Calculated properties

orthorhombic Y3TaO7 (space group Cmcm), [001], [100] shear strain component = +4.5% by evGW0@r²SCAN => computed E_g (direct) 5.881 eV
monoclinic AgBi2S3F (space group P21/m) by B3PW91 => computed E_g (direct) 2.090 eV, median optical excitation energy 4.424 eV